Simulation summary

When the (411) surface of Ti4ZnBi2 (space group I4/mcm) is calculated with r2SCAN+rVV10, the γ_surf is 1.41 J m⁻².

We ran r2SCAN+rVV10 on the (211) surface of HfCd7Sb16 (space group I222) (remark: perhaps lowered by a distortion) and found that its γ_surf is 0.49 J m⁻².

When the (310) surface of PrOS (space group Cmce) is calculated with r²SCAN, the γ_surf is 0.94 J m⁻².

When Hf₂ZnSb₃(0 0 1) surface (space group P4̄m2, #115) is calculated with r²SCAN, the γ_surf is 0.72 J m⁻².

When MoN₂(1 1 1) surface (space group Fd3̄m, #227) is calculated with r²SCAN, the γ_surf is 0.87 J m⁻².

We ran r2SCAN+rVV10 on Hf₅Si₃(112̄2) surface (space group P6₃/mcm, #193) and found that its γ_surf is 2.28 J m⁻².

When Ta₃Cu₂(0 0 1) surface (space group I4/mmm, #139) is calculated with r2SCAN+rVV10, the γ_surf is 2.58 J m⁻².

We ran r²SCAN on YPdAg(0 1 0) surface (space group Cmcm, #63) and found that its γ_surf is 1.14 J m⁻².

We ran r²SCAN on LiBa₁₆Ag₇Sc₈O₃₂(1 0 0) surface (space group I4/mmm, #139) and found that its γ_surf is 1.11 J m⁻².

When ordered Mg₀.₂₅Hg₀.₂₅Cd₀.₅Se(1 1 0) surface (space group I4̄2m, #121) is calculated with r2SCAN+rVV10, the γ_surf is 0.47 J m⁻².

When ScAgSn(213̄1) surface (space group P6̄2m, #189) is calculated with r²SCAN, the γ_surf is 1.17 J m⁻².

When the (100) surface of Cu2CdSiTe2Se2 (space group C2) is calculated with r²SCAN (remark: may be polar), the γ_surf is 0.63 J m⁻².

We ran r2SCAN+U on MgNiO₂(1 0 0) surface (space group I4₁/amd, #141) and found that its γ_surf is 1.12 J m⁻².

We ran r2SCAN+rVV10 on the (201) surface of MgSbS2Cl (space group C2/m) and found that its γ_surf is 0.41 J m⁻².

When Pb₂₃HgO₂₄(0 0 1) surface (space group Amm2, #38) is calculated with r2SCAN+rVV10, the γ_surf is 0.19 J m⁻².

When GaOF(3 0 2) surface (space group P4₁2₁2, #92) is calculated with r²SCAN, the γ_surf is 0.95 J m⁻².